Computed values

Q: What does DFT-r2SCAN give for tetragonal LaMg₂Cu₂ (I4/mmm)?
A: The unscreened plasma energy of the conduction electrons is 5.40 eV, the minimum unscreened plasma energy over polarizations is 5.35 eV, the position of the lowest plasmon resonance is 11.11 eV, the plasmonic quality factor −ε1/ε2 at 633 nm is 0.91, the αs (opaque sample) is 29 % and the luminous transmittance of a 10 nm thick film is 35 %.

Q: What does DFT-r2SCAN give for rhombohedral SrIr₆In₁₂ (R-3m)?
A: The Drude plasma frequency is 3.35 eV, the vF,rms is 5.32 ×10⁵ m/s, the resistivity–mean free path product (ρλ) is 25.1 ×10⁻¹⁶ Ω m², the lowest Drude plasma frequency is 3.18 eV, the Drude plasma energy (maximum over directions) is 3.43 eV and the ρ × λ (best axis) is 24.5 ×10⁻¹⁶ Ω m².